First-principles data

Ca2Pd2Bi (space group P4/mbm) by PET-MAD-S 1.6 (machine-learned potential) (remark: doubtful: it relaxed to a cell whose proportions differ from the given one's by over 8%) => modulus of rigidity (Hill average) 21.92 GPa, VRH Young's modulus 58.56 GPa, elastic stiffness coefficient c$_{11}$ 90.14 GPa, elastic stiffness coefficient c$_{12}$ 46.91 GPa, elastic stiffness coefficient c$_{13}$ 49.33 GPa, elastic stiffness coefficient c$_{33}$ 68.01 GPa
rhombohedral Li$_{2}$YO$_{6}$I (space group R$\bar{3}$) by SevenNet-l3i5 (machine-learned potential) => modulus of rigidity (Hill average) 60.53 GPa, VRH Young's modulus 153.4 GPa, elastic stiffness coefficient c$_{11}$ 195.2 GPa, elastic stiffness coefficient c$_{12}$ 58.00 GPa, elastic stiffness coefficient c$_{13}$ 75.45 GPa, elastic stiffness coefficient c$_{33}$ 178.2 GPa
tetragonal ZnCdSn$_{2}$Sb$_{4}$ (space group I$\bar{4}$) by GAM => modulus of rigidity (Hill average) 18.88 GPa, VRH Young's modulus 47.18 GPa, highest Γ-point phonon frequency of the simulation cell 162.7 cm-1, energy relative to the composition-weighted average of ZnSnSb$_{2}$ and CdSnSb$_{2}$ in their I$\bar{4}$2d forms 4.098 meV/atom, Voigt-Reuss-Hill Poisson ratio ν$_{VRH}$ 0.250, longitudinal wave velocity of the polycrystalline aggregate 3.318 km/s
tetragonal Cd$_{2}$Hg$_{2}$ZnSe$_{5}$ (space group I$\bar{4}$m2) by PET-MAD-S 1.6 (machine-learned potential) => modulus of rigidity (Hill average) 17.46 GPa, VRH Young's modulus 46.86 GPa, elastic stiffness coefficient c$_{11}$ 75.59 GPa, elastic stiffness coefficient c$_{12}$ 27.83 GPa, elastic stiffness coefficient c$_{13}$ 43.17 GPa, elastic stiffness coefficient c$_{33}$ 66.43 GPa
rhombohedral Rb$_{3}$K$_{2}$LiBi$_{2}$ (space group R$\bar{3}$m) by MACE-MPA-0 (machine-learned potential) => modulus of rigidity (Hill average) 5.08 GPa, VRH Young's modulus 13.41 GPa, elastic stiffness coefficient c$_{11}$ 21.44 GPa, elastic stiffness coefficient c$_{12}$ 9.50 GPa, elastic stiffness coefficient c$_{13}$ 4.50 GPa, elastic stiffness coefficient c$_{33}$ 32.11 GPa
In5P4As (space group R-3m) by GGA-PBEsol => modulus of rigidity (Hill average) 38.36 GPa, VRH Young's modulus 99.51 GPa, elastic stiffness coefficient c$_{11}$ 131.6 GPa, elastic stiffness coefficient c$_{12}$ 51.91 GPa, elastic stiffness coefficient c$_{13}$ 62.63 GPa, elastic stiffness coefficient c$_{33}$ 118.1 GPa
double perovskite NaBa$_{2}$O$_{6}$I by MACE-MPA-0 (machine-learned potential) => modulus of rigidity (Hill average) 47.03 GPa, VRH Young's modulus 115.6 GPa, elastic stiffness coefficient c$_{11}$ 129.1 GPa, elastic stiffness coefficient c$_{12}$ 42.23 GPa, elastic stiffness coefficient c$_{44}$ 49.60 GPa, Voigt-Reuss-Hill Poisson ratio ν$_{VRH}$ 0.229
orthorhombic Rh$_{3}$Cu$_{3}$Ni$_{2}$ (space group Amm2) by SevenNet-l3i5 (machine-learned potential) => modulus of rigidity (Hill average) 55.84 GPa, VRH Young's modulus 152.3 GPa, highest Γ-point phonon frequency of the simulation cell 250.7 cm-1, energy relative to the composition-weighted average of Rh$_{3}$Ni$_{5}$ and Rh$_{3}$Cu$_{5}$ in their Cmmm forms -7.900 meV/atom, Voigt-Reuss-Hill Poisson ratio ν$_{VRH}$ 0.364, longitudinal wave velocity of the polycrystalline aggregate 5.072 km/s
monoclinic La$_{5}$YSb$_{6}$ (space group C2/m) by PET-OMAD-S (machine-learned potential) => modulus of rigidity (Hill average) 15.49 GPa, VRH Young's modulus 42.19 GPa, Voigt-Reuss-Hill Poisson ratio ν$_{VRH}$ 0.362, longitudinal wave velocity of the polycrystalline aggregate 3.366 km/s, S-wave velocity of the polycrystalline material 1.566 km/s, Debye temperature Θ$_{D}$ from the average sound velocity 163.4 K
monoclinic Ge$_{3}$S$_{2}$Se (space group P2$_{1}$/m) by rVV10 => modulus of rigidity (Hill average) 16.62 GPa, VRH Young's modulus 42.26 GPa, Voigt-Reuss-Hill Poisson ratio ν$_{VRH}$ 0.271
MnFeCu2Te4 (space group P-42m) by MACE-MPA-0 (machine-learned potential) (remark: not the ground state) => modulus of rigidity (Hill average) 15.10 GPa, VRH Young's modulus 36.49 GPa, highest Γ-point phonon frequency of the simulation cell 218.9 cm-1, Voigt-Reuss-Hill Poisson ratio ν$_{VRH}$ 0.209, longitudinal wave velocity of the polycrystalline aggregate 2.638 km/s, S-wave velocity of the polycrystalline material 1.601 km/s
orthorhombic Zr$_{2}$Pd$_{3}$PtSi$_{4}$ (space group C222) by MACE-MPA-0 (machine-learned potential) => modulus of rigidity (Hill average) 59.52 GPa, VRH Young's modulus 160.0 GPa, highest Γ-point phonon frequency of the simulation cell 477.3 cm-1, Voigt-Reuss-Hill Poisson ratio ν$_{VRH}$ 0.344, longitudinal wave velocity of the polycrystalline aggregate 5.428 km/s, S-wave velocity of the polycrystalline material 2.646 km/s
monoclinic Ag$_{3}$MnF$_{7}$ (space group Cm) by GGA-PBEsol => modulus of rigidity (Hill average) 10.17 GPa, VRH Young's modulus 28.25 GPa, maximum local spin moment 2.481 μ_B, Voigt-Reuss-Hill Poisson ratio ν$_{VRH}$ 0.389, longitudinal wave velocity of the polycrystalline aggregate 3.163 km/s, S-wave velocity of the polycrystalline material 1.347 km/s
orthorhombic SrCaAuAl (space group Amm2) by SevenNet-0 (machine-learned potential) => modulus of rigidity (Hill average) 10.34 GPa, VRH Young's modulus 27.30 GPa, Voigt-Reuss-Hill Poisson ratio ν$_{VRH}$ 0.320, longitudinal wave velocity of the polycrystalline aggregate 2.816 km/s, S-wave velocity of the polycrystalline material 1.449 km/s, Debye temperature Θ$_{D}$ from the average sound velocity 156.1 K
InGaAl10N10As2 (space group P1) by PET-OMat-S (machine-learned potential) => modulus of rigidity (Hill average) 72.72 GPa, VRH Young's modulus 185.2 GPa, highest Γ-point phonon frequency of the simulation cell 727.8 cm-1, energy relative to the composition-weighted average of GaAl$_{5}$N$_{5}$As and InAl$_{5}$N$_{5}$As in their Cm forms 0.102 meV/atom, Voigt-Reuss-Hill Poisson ratio ν$_{VRH}$ 0.274, theoretical Vickers hardness (H$_{v}$, empirical model) 10.98 GPa
Ca2MgAg3 (space group P-3m1) by PET-OMAD-S (machine-learned potential) => modulus of rigidity (Hill average) 13.82 GPa, VRH Young's modulus 37.63 GPa, elastic stiffness coefficient c$_{11}$ 67.25 GPa, elastic stiffness coefficient c$_{12}$ 38.42 GPa, elastic stiffness coefficient c$_{13}$ 29.21 GPa, elastic stiffness coefficient c$_{33}$ 78.84 GPa
cubic TiVCrMn (space group F$\bar{4}$3m) by MACE-MPA-0 (machine-learned potential) => modulus of rigidity (Hill average) 72.01 GPa, VRH Young's modulus 191.9 GPa, elastic stiffness coefficient c$_{11}$ 356.7 GPa, elastic stiffness coefficient c$_{12}$ 107.9 GPa, elastic stiffness coefficient c$_{44}$ 49.11 GPa, Voigt-Reuss-Hill Poisson ratio ν$_{VRH}$ 0.332
tetragonal Fe$_{3}$Co$_{4}$ (space group I4/mmm) by EAM (force field) => modulus of rigidity (Hill average) 66.54 GPa, VRH Young's modulus 178.8 GPa, elastic stiffness coefficient c$_{11}$ 220.8 GPa, elastic stiffness coefficient c$_{12}$ 175.1 GPa, elastic stiffness coefficient c$_{13}$ 175.3 GPa, elastic stiffness coefficient c$_{33}$ 222.1 GPa
orthorhombic Fe$_{3}$Ni$_{3}$Pd$_{2}$ (space group Cmmm) by EAM (force field) => modulus of rigidity (Hill average) 48.56 GPa, VRH Young's modulus 131.4 GPa, highest Γ-point phonon frequency of the simulation cell 263.6 cm-1, energy relative to the composition-weighted average of Fe$_{3}$Pd$_{5}$ and Fe$_{3}$Ni$_{5}$ in their Cmmm forms 28.70 meV/atom, Voigt-Reuss-Hill Poisson ratio ν$_{VRH}$ 0.352, longitudinal wave velocity of the polycrystalline aggregate 4.773 km/s
monoclinic AgZnInSe$_{3}$ (space group Cm) by GGA-PBEsol => modulus of rigidity (Hill average) 18.00 GPa, VRH Young's modulus 48.84 GPa, Voigt-Reuss-Hill Poisson ratio ν$_{VRH}$ 0.357, longitudinal wave velocity of the polycrystalline aggregate 3.770 km/s, S-wave velocity of the polycrystalline material 1.779 km/s, Debye temperature Θ$_{D}$ from the average sound velocity 202.4 K
NaLi2Sc6Nb3N12 (space group Fmm2) by GGA-PBEsol => modulus of rigidity (Hill average) 115.1 GPa, VRH Young's modulus 280.0 GPa, highest Γ-point phonon frequency of the simulation cell 754.3 cm-1, energy relative to the composition-weighted average of LiSc$_{2}$NbN$_{4}$ and NaSc$_{2}$NbN$_{4}$ in their Fmm2 forms -0.091 meV/atom, Voigt-Reuss-Hill Poisson ratio ν$_{VRH}$ 0.217, longitudinal wave velocity of the polycrystalline aggregate 8.144 km/s
monoclinic Cd$_{3}$Zn$_{3}$Te$_{3}$SSe$_{2}$ (space group Cm) by PET-OMat-S (machine-learned potential) => modulus of rigidity (Hill average) 18.57 GPa, VRH Young's modulus 48.72 GPa, highest Γ-point phonon frequency of the simulation cell 248.9 cm-1, energy relative to the composition-weighted average of Cd$_{3}$Zn$_{3}$S$_{4}$Se$_{2}$ and Cd$_{3}$Zn$_{3}$Te$_{4}$Se$_{2}$ in their Cm forms 19.00 meV/atom, Voigt-Reuss-Hill Poisson ratio ν$_{VRH}$ 0.312, longitudinal wave velocity of the polycrystalline aggregate 3.578 km/s
trigonal CsMnBiCl$_{6}$ (space group P312) by GGA-PBEsol => modulus of rigidity (Hill average) 5.25 GPa, VRH Young's modulus 14.10 GPa, elastic stiffness coefficient c$_{11}$ 28.18 GPa, elastic stiffness coefficient c$_{12}$ 16.49 GPa, elastic stiffness coefficient c$_{13}$ 10.65 GPa, elastic stiffness coefficient c$_{33}$ 14.75 GPa
SrAuP (space group Pmmm) by MACE-MPA-0 (machine-learned potential) => modulus of rigidity (Hill average) 26.11 GPa, VRH Young's modulus 68.24 GPa, Voigt-Reuss-Hill Poisson ratio ν$_{VRH}$ 0.307
cubic Mg$_{4}$Hf$_{4}$Cu$_{3}$AgZn$_{4}$ (space group P$\bar{4}$3m) by PET-OMat-S (machine-learned potential) => modulus of rigidity (Hill average) 47.83 GPa, VRH Young's modulus 122.6 GPa, highest Γ-point phonon frequency of the simulation cell 274.3 cm-1, energy relative to the composition-weighted average of MgHfCuZn and MgHfAgZn in their F$\bar{4}$3m forms 1.379 meV/atom, Voigt-Reuss-Hill Poisson ratio ν$_{VRH}$ 0.282, longitudinal wave velocity of the polycrystalline aggregate 4.343 km/s
trigonal V$_{3}$MnGa$_{2}$C$_{2}$ (space group P3m1) by SevenNet-l3i5 (machine-learned potential) => modulus of rigidity (Hill average) 49.26 GPa, VRH Young's modulus 134.0 GPa, elastic stiffness coefficient c$_{11}$ 225.9 GPa, elastic stiffness coefficient c$_{12}$ 125.1 GPa, elastic stiffness coefficient c$_{13}$ 135.1 GPa, elastic stiffness coefficient c$_{33}$ 198.0 GPa
cubic Sc$_{4}$Hf$_{4}$Co$_{3}$IrCu$_{4}$ (space group P$\bar{4}$3m) by PET-OMat-S (machine-learned potential) => modulus of rigidity (Hill average) 45.22 GPa, VRH Young's modulus 121.2 GPa, highest Γ-point phonon frequency of the simulation cell 255.2 cm-1, energy relative to the composition-weighted average of ScHfIrCu and ScHfCoCu in their F$\bar{4}$3m forms 1.897 meV/atom, Voigt-Reuss-Hill Poisson ratio ν$_{VRH}$ 0.340, longitudinal wave velocity of the polycrystalline aggregate 4.415 km/s
rhombohedral CsKO$_{8}$Cl$_{2}$ (space group R$\bar{3}$m) by SevenNet-l3i5 (machine-learned potential) => modulus of rigidity (Hill average) 4.21 GPa, VRH Young's modulus 11.36 GPa, elastic stiffness coefficient c$_{11}$ 20.57 GPa, elastic stiffness coefficient c$_{12}$ 10.58 GPa, elastic stiffness coefficient c$_{13}$ 10.89 GPa, elastic stiffness coefficient c$_{33}$ 12.41 GPa
Rh2PdSi2 (space group P4/mbm) by SevenNet-0 (machine-learned potential) => modulus of rigidity (Hill average) 34.58 GPa, VRH Young's modulus 98.27 GPa, elastic stiffness coefficient c$_{11}$ 249.6 GPa, elastic stiffness coefficient c$_{12}$ 209.0 GPa, elastic stiffness coefficient c$_{13}$ 172.1 GPa, elastic stiffness coefficient c$_{33}$ 256.9 GPa
tetragonal Mg$_{2}$CdHgSe$_{4}$ (space group I$\bar{4}$) by PET-OMAD-S (machine-learned potential) => modulus of rigidity (Hill average) 13.12 GPa, VRH Young's modulus 36.06 GPa, elastic stiffness coefficient c$_{11}$ 57.10 GPa, elastic stiffness coefficient c$_{12}$ 42.90 GPa, elastic stiffness coefficient c$_{13}$ 43.26 GPa, elastic stiffness coefficient c$_{33}$ 59.34 GPa
triclinic Mn$_{2}$VB$_{4}$ (space group P1) by SevenNet-0 (machine-learned potential) => modulus of rigidity (Hill average) 92.98 GPa, VRH Young's modulus 243.2 GPa, highest Γ-point phonon frequency of the simulation cell 765.7 cm-1, energy relative to the composition-weighted average of Mn$_{3}$B$_{4}$ and V$_{3}$B$_{4}$ in their Immm forms -15.56 meV/atom, Voigt-Reuss-Hill Poisson ratio ν$_{VRH}$ 0.308, longitudinal wave velocity of the polycrystalline aggregate 7.486 km/s
trigonal Ba$_{3}$FeTaNbO$_{9}$ (space group P3m1) by SevenNet-l3i5 (machine-learned potential) => modulus of rigidity (Hill average) 38.50 GPa, VRH Young's modulus 104.9 GPa, highest Γ-point phonon frequency of the simulation cell 755.0 cm-1, energy relative to the composition-weighted average of Ba$_{3}$FeTa$_{2}$O$_{9}$ and Ba$_{3}$FeNb$_{2}$O$_{9}$ in their P$\bar{3}$m1 forms -0.812 meV/atom, Voigt-Reuss-Hill Poisson ratio ν$_{VRH}$ 0.363, longitudinal wave velocity of the polycrystalline aggregate 5.119 km/s